YFeCd$_{5}$ (P4/mmm), (110) plane strained biaxially by +1.6% | PBEsol (remark: not the ground state) | strain normal to the (110) plane -1.595 %
HfMn$_{2}$As$_{2}$ (I4/mmm), (110) plane strained biaxially by +0.5% | r²SCAN | strain normal to the (110) plane -0.593 %
ordered Mg$_{0.25}$Cd$_{0.25}$Hg$_{0.5}$Se (I$\bar{4}$2m), (110) plane strained biaxially by +2% | HSE06 | strain normal to the (110) plane -1.783 %
NiPdAuZn$_{3}$ (I4/mmm), (110) plane strained biaxially by -0.75% | r²SCAN | strain normal to the (110) plane 1.042 %
Ta5Cr4 (I4/mmm), -1% biaxial strain in the (110) plane | r²SCAN | strain normal to the (110) plane 1.131 %